Calculated properties

tetragonal SrCu₂O₂ (I4₁/amd, tetragonal), biaxial ε_∥ = +1%, (100) plane; GGA-PBEsol; m_e* 0.31 m₀
Mn5P3 (I4/mcm); r²SCAN; polycrystalline shear wave velocity 3.576 km s⁻¹; elastic-constant Debye temperature T_D 512.2 K
orthorhombic MgHgZn₃Te₅ (Imm2, orthorhombic); PET-MAD-S 1.6 (machine-learned potential); formation energy per atom -0.6 eV/atom
monoclinic MgZnSiO₄ (Cm, monoclinic); r²SCAN; theoretical density 4.229 g/cm^3; average nearest-neighbour interatomic distance 1.826 Å; unit-cell parameter a 10.81 Å; unit-cell parameter b 2.909 Å; cell parameter along the c axis 4.881 Å; β angle of the conventional unit cell 111.5 deg